DFT results

formula; system; method; remark; O 1s binding energy shift without final-state effects, relative to the O average in the defect-free film [eV]; O 1s binding energy shift in the initial-state approximation, relative to the same atom without the defect [eV]
a-InGaZnO4 (cooling rate 3 K/ps); "O atom (bonded to 1 In, 1 Ga and 1 Zn; 2.88 Å from the defect) at an O vacancy holding two H (charge +2; as one H on metal and a hydroxyl; the missing O was bonded to 2 In, 1 Ga and 1 Zn; nearest metals Ga at 1.9 Å, Zn at 2.1 Å, In at 2.3 Å, In at 2.5 Å and Zn at 3.3 Å)"; r2SCAN; "not checked against measurements; a learned potential made the glass; without the cell's charged background, about 0.2 eV higher per unit of positive charge; with the core hole its sign may differ"; 0.04; 0.25